ZnI2 (P1) by r²SCAN+rVV10 => ΔEf -0.6 eV/atom [lab value: ZnI2 (I41/acd): formation enthalpy -208 kJ/mol (298 K)]
monoclinic Ge3Se5F2 (P21) by HSE06+D3 => mean atomic volume 24 Å³/atom
tetragonal SrSc4Ru3Sb (P4/nmm) by DFT-r2SCAN => net spin moment 0.0 μB/atom
orthorhombic Cu2MgZrO4 (Pbcm) by DFT-HSE06 => calculated minimum vertical gap between the valence and conduction bands 3.55 eV, bandgap calculated with spin–orbit coupling (SOC) 3.45 eV
hexagonal Ti3N4 (P63/m) by DFT-r2SCAN => net spin moment 0.0 μB/atom
monoclinic Ag2Nb7O19 (C2) by DFT-r2SCAN => calculated energy band gap 0.5 eV
CsRbSn2I4Br2 (Pmc21) by r²SCAN+rVV10 => theoretical density 4.45 g/cc, E_compound − E_competing phases 19 meV per atom, atomisation energy per atom 2.86 eV/atom
hexagonal HfTi4N5 (P63/mmc) by DFT-r2SCAN => B0 290 GPa
rhombohedral Na2BaTh2N4 (R-3m) by r²SCAN+rVV10 => mean atomic volume 17 Å³/atom
Ca2PbF6 (P-6) by r²SCAN+rVV10 => net spin moment 0.0 μB/atom
orthorhombic WIr (Pmma), (100) slab by DFT-r2SCAN (remark: on the first side of (100), with the saddle 0.32 eV below the gas) => r2SCAN activation energy for H2O dissociation from the gas phase 0.00 eV
trigonal SnMo3O8 (P3m1) by DFT-HSE06 => mean atomic volume 11 Å³/atom